First-principles data

1. YPS4 [P21/c]: r²SCAN+rVV10 formation energy -1.22 eV per atom
2. monoclinic PaSe2I2 [#12]: r²SCAN+rVV10 formation energy -1.10 eV per atom
3. orthorhombic Co2Ca2O5 [#57]: r²SCAN+U formation energy -2.12 eV per atom
4. orthorhombic ZnTbCsSe3 [#63]: r²SCAN+rVV10 formation energy -1.67 eV per atom
5. orthorhombic NiAg2PO4 [#31]: r²SCAN+U formation energy -1.33 eV per atom
6. trigonal Mg2LaN2 [#164]: r²SCAN formation energy -0.93 eV per atom
7. Pd5Au5Al2 [C2/m]: r²SCAN formation energy -0.38 eV per atom
8. trigonal CdAg2Cs3Br9 [#164]: r²SCAN+rVV10 formation energy -1.21 eV per atom
9. triclinic C7H9N3O2 [#2]: r²SCAN+rVV10 formation energy -0.21 eV per atom
10. tetragonal AlNi14Si [#123]: r²SCAN formation energy -0.18 eV per atom
11. orthorhombic AuKRbAs [#40]: r²SCAN+rVV10 formation energy -0.59 eV per atom
12. monoclinic Np2LaCs3Te6 [#12]: r²SCAN+rVV10 formation energy -1.55 eV per atom
13. cubic Ga6Ir7Sc4 [#229]: r²SCAN formation energy -0.82 eV per atom
14. La2ScHfP4 [P2/m]: r²SCAN formation energy -1.66 eV per atom
15. cubic AlAuYLi [#216]: r²SCAN formation energy -0.67 eV per atom
16. tetragonal Sn4AuIr3Ba2 [#115]: r²SCAN formation energy -0.49 eV per atom
17. hexagonal GdSi2: r²SCAN formation energy -0.57 eV per atom
18. Rb2KRuF6 [C2/m]: r²SCAN formation energy -2.63 eV per atom
19. KCdSbBr6 [P312]: r²SCAN+rVV10 formation energy -1.07 eV per atom
20. Ti6PtAs2 [P-62m]: r²SCAN formation energy -0.85 eV per atom
21. rhombohedral ScY3K4Te8 [#166]: r²SCAN+rVV10 formation energy -1.61 eV per atom
22. monoclinic VGaLiO4 [#12]: r²SCAN+U formation energy -2.32 eV per atom
23. monoclinic AuSrNaSe2 [#13]: r²SCAN+rVV10 formation energy -1.34 eV per atom
24. antiperovskite SnFe3N [#221]: r²SCAN formation energy 0.08 eV per atom
25. tetragonal Zn4AuPd3Sr2 [#115]: r²SCAN formation energy -0.57 eV per atom
26. triclinic CuMn7P12O48 [#1]: r²SCAN+U formation energy -1.99 eV per atom
27. tetragonal Co4Ta5P4 [#87]: r²SCAN formation energy -0.75 eV per atom
28. SmAgPb [P63mc]: r²SCAN formation energy -0.57 eV per atom
29. Ag4SnSe4 [Cmcm]: r²SCAN+rVV10 formation energy -0.18 eV per atom
30. monoclinic BiEr2Li3S6 [#12]: r²SCAN formation energy -1.70 eV per atom
31. rhombohedral Ga2Pd7Sr3 [#166]: r²SCAN formation energy -0.74 eV per atom
32. RbLiAgBr3 [P21/m]: r²SCAN+rVV10 formation energy -1.36 eV per atom